Simulation summary

PBEsol run on orthorhombic MgNiO2 (Pmmm, orthorhombic), -4.5% uniaxial strain along [001] finished: highest Γ-point phonon frequency of the simulation cell = 657.9 cm^-1, maximum atom-resolved spin moment = 1.258 μB, strain energy Es = 21.43 meV per atom, uniaxial stress (+ tensile, − compressive) = -18.17 GPa